When Zr5Bi (Cmmm, orthorhombic) is calculated with r2SCAN, the shear modulus is 30 GPa and the Young's modulus (Y) is 83 GPa.